{"formula": "bare Co(0001)", "case": "W atom (bonded to 6 F, and to Co of the surface) of intact adsorbed WF6, coverage 1.19 per nm²", "xc": "r²SCAN ΔSCF on r²SCAN+rVV10 geometries", "remark": "not checked against measurements; partly dissociated, with a bond stretched by over 18%; about the mean of a spin-split line; less sure for a transition metal in a compound", "shift in W 4f7/2 core ionisation energy (binding energy plus adsorbate-free surface work function) relative to tungsten attached to 6 F in WF6 gas [eV]": -7.05, "tungsten 4f7/2 chemical shift (initial-state part, relative to tungsten bonded to 6 F in WF6 vapour, after adding the work function of the surface without adsorbates) [eV]": -2.41, "final-state (FS) term of the W 4f7/2 CLS (ref. W bound to 6 F in WF6 gas, adsorbate-free surface WF added) [eV]": -4.64}